Within SCAN+rVV10, Hf$_2$ZrSeTe$_5$ (P3m1, #156) (at 8 GPa) is found to have a mean density of states in a window of roughly ±0.2 eV centred on E$_F$ of 0.285 states/eV per atom.